DFT results

1. boron nitride (BN), ultrathin sheet: HSE06 hybrid DFT (remark: doubtful: the step to a band edge, which was taken from another method's bands, may not hold here) theoretical Eg (direct) 6.099 eV